binary-encounter-Bethe (BEB) theory on Hartree-Fock orbitals with an ωB97M-V threshold run on gaseous LaCl3(NMe3), name: trichloro(trimethylamine)lanthanum (remark: not checked against measurements) finished: 100 eV total electron ionisation (EI) cross-section = 23.1 Å², 200 eV total electron ionisation (EI) cross-section = 18.2 Å², 500 eV total electron ionisation (EI) cross-section = 10.5 Å², 1000 eV total electron ionisation (EI) cross-section = 6.36 Å²
binary-encounter-Bethe (BEB) theory on G0W0 levels//ωB97X-D3(BJ) run on gaseous NiCl2(OMe2), name: dichloro(dimethyl ether)nickel (remark: not checked against measurements) finished: 100 eV total electron ionisation (EI) cross-section = 16.9 Å², 200 eV total electron ionisation (EI) cross-section = 14.2 Å², 500 eV total electron ionisation (EI) cross-section = 8.80 Å², 1000 eV total electron ionisation (EI) cross-section = 5.48 Å²
binary-encounter-Bethe (BEB) theory on G0W0 levels//ωB97X-D3(BJ) run on gaseous AlMe(OH)2, name: dihydroxo(methyl)aluminium (remark: not checked against measurements) finished: 100 eV total electron ionisation (EI) cross-section = 9.74 Å², 200 eV total electron ionisation (EI) cross-section = 7.92 Å², 500 eV total electron ionisation (EI) cross-section = 4.74 Å², 1000 eV total electron ionisation (EI) cross-section = 2.89 Å²
binary-encounter-Bethe (BEB) theory on G0W0 levels//ωB97X-D3(BJ) run on gaseous Ta(O)Me3, name: trimethyloxotantalum (remark: not checked against measurements) finished: 100 eV total electron ionisation (EI) cross-section = 16.0 Å², 200 eV total electron ionisation (EI) cross-section = 12.7 Å², 500 eV total electron ionisation (EI) cross-section = 7.46 Å², 1000 eV total electron ionisation (EI) cross-section = 4.53 Å²
binary-encounter-Bethe (BEB) theory on G0W0 levels//ωB97X-D3(BJ) run on gaseous GeMe3F, name: fluorotrimethylgermane (remark: not checked against measurements) finished: 100 eV total electron ionisation (EI) cross-section = 13.4 Å², 200 eV total electron ionisation (EI) cross-section = 10.7 Å², 500 eV total electron ionisation (EI) cross-section = 6.34 Å², 1000 eV total electron ionisation (EI) cross-section = 3.85 Å²
binary-encounter-Bethe (BEB) theory on G0W0 levels//ωB97X-D3(BJ) run on gaseous ZnCl(hfac), name: chloro(hexafluoroacetylacetonato)zinc (remark: not checked against measurements) finished: 100 eV total electron ionisation (EI) cross-section = 22.9 Å², 200 eV total electron ionisation (EI) cross-section = 20.6 Å², 500 eV total electron ionisation (EI) cross-section = 13.6 Å², 1000 eV total electron ionisation (EI) cross-section = 8.69 Å²
binary-encounter-Bethe (BEB) theory on G0W0 levels//ωB97X-D3(BJ) run on gaseous CoFCl, name: chlorofluorocobalt (remark: not checked against measurements) finished: 100 eV total electron ionisation (EI) cross-section = 7.49 Å², 200 eV total electron ionisation (EI) cross-section = 6.69 Å², 500 eV total electron ionisation (EI) cross-section = 4.42 Å², 1000 eV total electron ionisation (EI) cross-section = 2.83 Å²
binary-encounter-Bethe (BEB) theory on G0W0 levels//ωB97X-D3(BJ) run on gaseous ZnEtF, name: ethylfluorozinc (remark: not checked against measurements) finished: 100 eV total electron ionisation (EI) cross-section = 9.86 Å², 200 eV total electron ionisation (EI) cross-section = 8.58 Å², 500 eV total electron ionisation (EI) cross-section = 5.59 Å², 1000 eV total electron ionisation (EI) cross-section = 3.58 Å²
binary-encounter-Bethe (BEB) theory on G0W0 levels//ωB97X-D3(BJ) run on gaseous RhBr2, name: rhodium dibromide (remark: not checked against measurements) finished: 100 eV total electron ionisation (EI) cross-section = 13.6 Å², 200 eV total electron ionisation (EI) cross-section = 10.5 Å², 500 eV total electron ionisation (EI) cross-section = 6.12 Å², 1000 eV total electron ionisation (EI) cross-section = 3.70 Å²
binary-encounter-Bethe (BEB) theory on G0W0 levels//ωB97X-D3(BJ) run on gaseous BCl2(NSi2H6), name: dichloro(disilylamino)borane (remark: not checked against measurements) finished: 100 eV total electron ionisation (EI) cross-section = 17.8 Å², 200 eV total electron ionisation (EI) cross-section = 13.6 Å², 500 eV total electron ionisation (EI) cross-section = 7.74 Å², 1000 eV total electron ionisation (EI) cross-section = 4.63 Å²
binary-encounter-Bethe (BEB) theory on G0W0 levels//ωB97X-D3(BJ) run on gaseous CF2=CH, name: 2,2-difluorovinyl radical (remark: not checked against measurements) finished: 100 eV total electron ionisation (EI) cross-section = 6.13 Å², 200 eV total electron ionisation (EI) cross-section = 5.38 Å², 500 eV total electron ionisation (EI) cross-section = 3.44 Å², 1000 eV total electron ionisation (EI) cross-section = 2.16 Å²
binary-encounter-Bethe (BEB) theory on G0W0 levels//ωB97X-D3(BJ) run on gaseous SiMe3Cl, name: chlorotrimethylsilane (remark: not checked against measurements) finished: 100 eV total electron ionisation (EI) cross-section = 15.6 Å², 200 eV total electron ionisation (EI) cross-section = 12.0 Å², 500 eV total electron ionisation (EI) cross-section = 6.86 Å², 1000 eV total electron ionisation (EI) cross-section = 4.11 Å²